First-principles data

PBEsol ΔSCF on r2SCAN geometries predicts that the N self-interstitial in 2H-aluminum nitride (charge -1, atom: N with 1 N at 1.51 Å and 4 Al at 1.75 to 2.03 Å, part of the defect) (remark: such values missed their lab check) has a ΔEB(N 1s) relative to the perfect crystal of -0.39 eV.
HSE06 ΔSCF on r2SCAN geometries gives the complex formed by N in an interstitial position and N in an interstitial position in 4H-silicon carbide (4H polytype, charge 0, on the C site with 4 Si at 1.89 Å, atom: N with 1 C at 1.43 Å and 2 Si at 1.65 to 1.70 Å, part of the defect) (remark: such values missed their lab check) a N 1s core-level shift with respect to N_C in the +1 charge state of -2.28 eV.
PBEsol ΔSCF on r2SCAN+rVV10 geometries gives an N atom (bonded to 2 C and Si, and to Mo of the surface) of intact adsorbed SiMe3(NEt2) on uncovered (110) face of molybdenum (coverage 0.89 per nm²) (remark: not checked against measurements) a core-level N 1s binding-energy shift (relative to N bonded to 2 C and Si in gaseous SiMe3(NEt2), after adding the adsorbate-free surface's work function) of 0.60 eV.
PBEsol ΔSCF on r2SCAN geometries predicts that Pt incorporated on the Si sublattice in beta-silicon nitride (#176) (charge 0, atom: N with 2 Si at 1.70 to 1.71 Å and 1 Pt at 1.88 Å, 1.9 Å from the defect) (remark: such values missed their lab check) has a N 1s BE shift referenced to the same crystallographic site in the pristine host of -0.11 eV and a N 1s XPS chemical shift vs. the mean of all nitrogen sites in the defect-free crystal of -0.39 eV.
HSE06 ΔSCF on r2SCAN geometries predicts that Li incorporated on the Ga sublattice in α-gallium nitride (charge -2, atom: N with 3 Ga at 1.88 to 1.89 Å and 1 Li at 2.03 Å, 2.0 Å from the defect) (remark: such values missed their lab check) has a ΔEB(N 1s) relative to the perfect crystal of -1.82 eV.
r2SCAN ΔSCF on r2SCAN+rVV10 geometries predicts that an N atom (in C2H6N; bonded to 2 C, and to 2 Ru of the surface) of reacted Ta(NMe2)5 (split into C8H24N4Ta (on Ru) and C2H6N (on Ru)) on uncovered (0001) face of ruthenium (coverage 0.99 per nm²) (remark: not checked against measurements; other products may be lower) has a N 1s binding energy shift relative to the average over inequivalent N atoms bonded to 2 C and Ta in gas-phase Ta(NMe2)5, with the work function of the adsorbate-free surface added of 0.71 eV, an initial-state part of the N 1s shift (relative to N bonded to 2 C and Ta in gaseous Ta(NMe2)5, the mean over its unlike such atoms, after adding the adsorbate-free surface's work function) of 3.13 eV and a final-state (screening) part of the N 1s shift (relative to N bonded to 2 C and Ta in gaseous Ta(NMe2)5, the mean over its unlike such atoms, after adding the adsorbate-free surface's work function) of -2.42 eV.
HSE06 ΔSCF on r2SCAN+rVV10 geometries gives an N atom (bonded to 3 C; one of 2 alike) of intact adsorbed 1,3-dimethylimidazol-2-ylidene on dried amorphous SiO2, with strained, exposed Si and 1.4 free OH per nm² (coverage 0.69 per nm²) (remark: not checked against measurements; one small patch, and a learned potential made the glass; the surface is metastable, as it has a lower form) a core-level N 1s binding-energy shift (relative to N bonded to 3 C in gaseous IMe) of 1.73 eV.
PBEsol ΔSCF on r2SCAN geometries predicts that the complex formed by N incorporated on the O sublattice and an O vacancy in B1 magnesium oxide (charge -1, atom: N with 6 Mg at 2.05 to 2.06 Å, part of the defect) (remark: such values missed their lab check) has a N 1s core-level shift with respect to N_O in the -1 charge state of 0.01 eV.
r2SCAN ΔSCF on r2SCAN+rVV10 geometries gives an N atom (in C9H17N2Zr; bonded to 2 C and Zr; accepting an H bond from O; one of 2 alike) of the adsorbed product of the step O-H* + ZrCp(NMe2)3 → O-Zr(C5H5)(NMe2)2* + HNMe2 on hydroxylated hexagonal La₂O₃(0001) with a surface OH concentration of 10.0 × 10¹⁴ cm⁻² (coverage 0.83 per nm²) (remark: not checked against measurements; one of several forms of this termination; the surface is metastable, as it has a lower form; the product may have lower forms; a little less sure, as it converged slowly) a N 1s core-level shift (CLS) referenced to N with 2 C and one Zr as bonded neighbors in an isolated ZrCp(NMe2)3 molecule of -1.84 eV and a final-state (screening) part of the N 1s shift (relative to N bonded to 2 C and Zr in gaseous ZrCp(NMe2)3) of -0.81 eV.
r2SCAN ΔSCF predicts that N on O's site next to S on O's site in monoclinic HfO2 (P21/c) (charge +1, on the O site with 3 Hf at 2.04 to 2.14 Å, atom: N with 1 S at 1.72 Å and 3 Hf at 2.11 to 2.22 Å, part of the defect) (remark: such values missed their lab check) has a N 1s core-level shift with respect to N_O in the -1 charge state of 1.96 eV, an initial-state contribution to the N 1s core-level shift relative to substitutional N on the O site in charge state -1 of 1.80 eV and a final-state contribution to the N 1s core-level shift relative to N on the O site in charge state -1 of 0.16 eV.
PBEsol ΔSCF on r2SCAN+rVV10 geometries predicts that an N atom (in C8H22MoN4; bonded to 2 C and Mo, and to W of the surface; N-C 1.45 to 1.47 Å, N-Mo 2.20 Å, N-surface W 2.12 Å) of reacted Mo(NMe2)4 (split into C8H22MoN4 (on W) and 2 × H (on W)) on bare W(110) (coverage 0.88 per nm²) (remark: not checked against measurements; other products may be lower) has a core-level N 1s binding-energy shift (relative to N bonded to 2 C and Mo in gaseous Mo(NMe2)4, after adding the adsorbate-free surface's work function) of 0.54 eV.
PBEsol ΔSCF on r2SCAN geometries predicts that B on N's site in BN (F-43m) (charge -2, atom: N with 4 B at 1.52 to 1.60 Å, 2.6 Å from the defect) (remark: such values missed their lab check) has a ΔEB(N 1s) relative to the perfect crystal of -1.62 eV.
r2SCAN ΔSCF predicts that Ga on Zn's site next to N on O's site in InGaZnO4 (P2/m) (Ga and Zn ordered in rows, charge 0, on the O site with 2 Ga at 1.89 to 1.90 Å and 2 Zn at 1.99 to 2.34 Å, atom: N with 3 Ga at 1.89 to 2.00 Å and 1 Zn at 1.96 Å, part of the defect) (remark: such values missed their lab check) has a N 1s core-level shift with respect to N_O in the -1 charge state of 0.92 eV, an initial-state contribution to the N 1s core-level shift relative to substitutional N on the O site in charge state -1 of 0.88 eV and a final-state contribution to the N 1s core-level shift relative to N on the O site in charge state -1 of 0.04 eV.
r2SCAN ΔSCF on r2SCAN+rVV10 geometries gives an N atom (in C12H31N4W; bonded to 2 C and W; accepting an H bond from O) of reacted W(NtBu)2(NMe2)2 (turned into C12H31N4W (with H from the slab, on O)) on a-Al₂O₃ with OH coverage of 7.2 nm⁻² (coverage 0.45 per nm²) (remark: not checked against measurements; one small patch, and a learned potential made the glass; the surface is metastable, as it has a lower form; other products may be lower) a core-level N 1s binding-energy shift (relative to N bonded to 2 C and W in gaseous W(NtBu)2(NMe2)2) of 0.13 eV, an initial-state part of the N 1s shift (relative to N bonded to 2 C and W in gaseous W(NtBu)2(NMe2)2) of 0.83 eV and a final-state (screening) part of the N 1s shift (relative to N bonded to 2 C and W in gaseous W(NtBu)2(NMe2)2) of -0.70 eV.
r2SCAN ΔSCF on r2SCAN+rVV10 geometries gives an N atom (bonded to H, C and Si) of intact adsorbed SiH2(NHtBu)2 on (111)-oriented CoSi₂ with a bare surface ending in the atomic planes Si, Co, Si (coverage 0.91 per nm²) (remark: not checked against measurements; at best metastable, as a reacted form is lower) a core-level N 1s binding-energy shift (relative to N bonded to H, C and Si in gaseous SiH2(NHtBu)2, after adding the adsorbate-free surface's work function) of -0.19 eV, an initial-state part of the N 1s shift (relative to N bonded to H, C and Si in gaseous SiH2(NHtBu)2, after adding the adsorbate-free surface's work function) of 1.64 eV and a final-state (screening) part of the N 1s shift (relative to N bonded to H, C and Si in gaseous SiH2(NHtBu)2, after adding the adsorbate-free surface's work function) of -1.83 eV.
PBEsol ΔSCF on HSE06 geometries predicts that an N atom (bonded to 1 H at 1.03 Å and 3 Si at 1.80 to 1.83 Å; bonded to the added H; 1.9 Å into the amorphous Si4O5N2 from the interface) at interstitial H (charge +1; 1.7 Å into the amorphous Si4O5N2 from the interface) in a stack of Si₄O₅N₂-covered Si(001) (remark: atoms' shifts narrowly missed their lab check; one small model of the interface) has an EB − ⟨EB⟩ for N 1s (average taken inside the amorphous Si₄O₅N₂ without the defect) of 1.90 eV, a N 1s initial-state shift with respect to the average binding energy in the interior of the amorphous Si₄O₅N₂ without the defect of 1.95 eV and a screening contribution to the N 1s binding-energy shift with respect to the average inside the a-Si₄O₅N₂ without the defect of -0.05 eV.